Simulation summary

| compound | space group | system | theory | volume [Å³/atom] |
|---|---|---|---|---|
| Cd₂SSe | R3̄m | +1.6% biaxial strain in the (0001) plane | PET-OMat-S (machine-learned potential) | 22.7 |